r²SCAN run on an In dangling bond (backed by two P and one O) with added H near the interface of Al2O3 on In-terminated InP(001), 0.3 Å into the InP from interface 2, the lower cation-terminated (001) face of InP against Al2O3 (remark: one site in one model; the defect moves or rebonds away from this site; a lower structure may be missing; a form with H as a separate proton is probably lower; not checked against measurements) finished: energy gained by binding H, relative to interstitial H 9.1 Å into InP, for E_F at the InP valence-band edge = -0.48 eV